Simulation summary

optB88-vdW gives the (100) surface of Mg2Cd2HgTeSe4 (C2) (19.4 Å film) (remark: doubtful: it includes the strain energy of another functional's geometry) a specific surface energy of 0.79 J/m^2.